First-principles data

At the r2SCAN+rVV10 level, the (105) surface of La4Sb3O4 [I4/mmm] shows a surface energy γ of 0.77 J/m².
According to r²SCAN, the (100) face of Ca7ZnF16 [Fm-3m] has a surface energy γ of 1.50 J/m².
According to r²SCAN, the (111) surface of AgCu2SbTe4 [I-42m] has a surface energy γ of 0.30 J/m².
According to r²SCAN, the (20-1) face of Sc16Co24NiIr7 [C2/m] has a surface energy γ of 1.95 J/m².
At the r2SCAN+rVV10 level, the (31-1) face of Na2Pb2S3 [C2/m] shows a surface energy γ of 0.26 J/m².
According to r²SCAN, the (101) surface of La2CuSnO6 [P21/m] has a surface energy γ of 1.25 J/m².
According to r2SCAN+rVV10, the (10-1) face of Ca2Sn2As3P [C2] (remark: perhaps lowered by a distortion) has a surface energy γ of 0.68 J/m².
According to r²SCAN, the (331) face of Heusler ScPt2In has a surface energy γ of 1.26 J/m².
At the r2SCAN+rVV10 level, the (10-17) face of β-potassium bismuth disulfide shows a surface energy γ of 0.46 J/m².
At the r²SCAN level, the (021) face of Y2Ir5B4 [Fmmm] shows a surface energy γ of 2.17 J/m².
According to r2SCAN+U+rVV10, the (001) face of tetragonal barium molybdate(VI) has a surface energy γ of 0.56 J/m².
At the r²SCAN level, the (111) face of Ga4GeS4 [Pa-3] shows a surface energy γ of 0.64 J/m².
At the r²SCAN level, the (211) face of ZrPt8 [I4/mmm] shows a surface energy γ of 2.07 J/m².
At the r²SCAN level, the (302) face of PbIn2S4 [Pnma] shows a surface energy γ of 0.43 J/m².
At the r2SCAN+rVV10 level, the (111) face of Th2Ge [I4/mcm] shows a surface energy γ of 1.58 J/m².
At the r²SCAN level, the (100) surface of TaNi2Ru [P4/mmm] shows a surface energy γ of 2.96 J/m².